DFT results

compound  symmetry  case  method  remark  surface energy γ [J m⁻²]
Ta2Mo3  P4/mmm  (001) surface, 8.0 Å film  EAM (force field)  -  2.3
GeSi<sub>5</sub>VW<sub>2</sub>  No. 42  (010) facet, 20.4 Å film  DFT (PBEsol)  -  2.6
GaVO<sub>4</sub> (gallium vanadate)  No. 12  (001) facet, 18.6 Å film  r2SCAN meta-GGA  -  0.4
AlCr<sub>4</sub>  No. 87  (110) facet, 13.6 Å film  HSE03  doubtful: it includes the strain energy of another functional's geometry  3.7
ScFeC2  P4/nmm  (100) surface, 8.3 Å film  SevenNet-0 (machine-learned potential)  -  1.8
Al<sub>2</sub>CoNi<sub>2</sub>Pt  No. 99  (110) facet, 6.0 Å film  HSE06 hybrid DFT  doubtful: it includes the strain energy of another functional's geometry  1.6
Po  Pm-3m  (311) surface, 7.0 Å film  optPBE-vdW  doubtful: it includes the strain energy of another functional's geometry  0.4
GaGeLaZn<sub>2</sub>  No. 44  (010) facet, 8.6 Å film  r2SCAN meta-GGA  -  0.9
Cs<sub>2</sub>F<sub>6</sub>KNi  No. 225  (110) facet, 12.5 Å film  DFT (PBEsol)  doubtful  0.3
Sc4Pt2CuZn  R-3m  (11-20) surface, 9.2 Å film  HISS  doubtful: it includes the strain energy of another functional's geometry  1.4
GaNb<sub>6</sub>Pt  No. 139  (100) facet, 9.5 Å film  HSE06 hybrid DFT  doubtful: it includes the strain energy of another functional's geometry  2.2
CuNi<sub>4</sub>Sn  No. 12  (110) facet, 13.0 Å film  DFT (PBEsol)  -  2.1